{"compound": "MnSrF₆", "space_group": "R3̄", "method": "r²SCAN+U", "shear modulus of elasticity [GPa]": 10, "Young modulus [GPa]": 25}
{"compound": "Ge2As2Te5", "space_group": "P-3m1", "method": "r²SCAN+D4", "average volume per atom [Å³ per atom]": 27.4}
{"compound": "Al₃ErBaSiO₃N₄", "space_group": "P6₃mc", "system": "(101̄0)-oriented surface", "method": "r2SCAN", "specific surface energy [J m-2]": 1.92}
{"compound": "Zr₅GeSb₃", "space_group": "P6₃/mcm", "method": "the Boltzmann equation for a metal (on r²SCAN's electron-phonon coupling, with PBEsol's spin-orbit correction)", "electronic mean free path ℓ at room temperature from r²SCAN, with any spin–orbit coupling correction included [nm]": 4.6, "resistivity due to electron-phonon scattering at room temperature [uOhm cm]": 64.89, "electrical resistivity of a square nanowire 8 nm wide at room temperature (r2SCAN, with any SOC correction) [uOhm cm]": 64.7, "τ_Drude (300 K, r2SCAN, SOC-corrected where applicable) [fs]": 10.6, "maximum-to-minimum directional resistivity ratio from r2SCAN with any spin-orbit coupling correction": 1.87, "r2SCAN electron-phonon resistivity at room temperature in the lowest-resistivity direction, including any SOC correction [uOhm cm]": 44.79}